Formula	Symmetry	Case	Method	Calculated bandgap [eV]	experimental value
Ba2SrIn2As4	C2/m	+2.4% biaxial strain in (001), no Poisson relaxation	hybrid DFT (HSE06)	0.66	-
CuGa2AsS2	I-4m2	-	r2SCANh	1.05	-
Pb4SnSe5	R-3m	at 3 GPa	hybrid DFT (HSE06)	0.28	-
OsRuRh8	P2/m	-2% equibiaxial strain in (100)	hybrid DFT (HSE06)	0.00	-
Rb2TlAs	Amm2	-	CAM-B3LYP	2.81	-
Sc4Hf2TlIn	P4/mmm	+0.75% equibiaxial strain in (001)	hybrid DFT (HSE06)	0.00	-
Mn4FePtNi4	P4mm	-	OFR2	0.00	-
montroydite (HgO)	-	-	DFT (LDA)	1.32	band gap 2.21 eV (300 K)
V2Cr3	I4/mmm	-	DFT (PBEsol)	0.00	-
Ba2TlVO6	R-3	on the lattice of Ba2TlNbO6	DFT (PBEsol)	1.01	-
Pb3ZnTe4	R-3m	with the lattice vectors of Pb3CdTe4	TPSS	0.15	-
HfS2I2	P-1	on the lattice of HfSe2I2	HSE06+D3	2.37	-